DFT results

| compound | symmetry | case | theory | remark | result | experimental value |
|---|---|---|---|---|---|---|
| AuCu3 | Pmmm | - | r²SCAN | - | cell length a 2.733 Å; unit-cell edge length b 3.502 Å; c 5.459 Å | - |
| Al4NiIrRu4 | P4mm | V_Ru[0] (site 1 of 4), periodic cell with 40 atoms | HSE03 | - | average DOS within approximately ±0.4 eV of the Fermi level 0.558 states/eV per atom | - |
| ZrHf6C3N4 | C2/m | V_C[0] (site 1 of 2), 42-atom cell, μi = μi(pure element) | PET-OMAD-S (machine-learned potential) | - | formation enthalpy 1.95 eV | - |
| CdMgSTe | I212121 | As_S, 1-in-8 replacement | r²SCAN | - | cell length a 6.212 Å; unit-cell edge length b 6.212 Å; c 12.07 Å; doped-site bond distance d_avg, averaged over the 4 nearest neighbours 2.637 Å; relative change in volume per atom 0.934 % | - |
| ZrAl2O5 | Cmcm | - | GGA-PBEsol | - | atomic volume 11.1 Å³ per atom | - |
| YB2C2 | I4/mcm | (101) facet, film 12.7 angstroms in thickness | r2SCAN+D3(BJ) | - | average DOS within approximately ±0.2 eV of the Fermi level 0.146 states/eV per atom | - |
| Zr5Ge3 | P63/mcm | Sn_Zr (8-fold site), 1-in-20 replacement | SG4 | - | average DOS within approximately ±0.4 eV of the Fermi level 0.588 states/eV per atom | - |
| kotulskite (PdTe) | P63/mmc | - | r2SCAN+rVV10 | doubtful: it includes the strain energy of another functional's geometry | heat of formation -0.36 eV/atom | formation enthalpy = -9 kcal/mol (298 K) |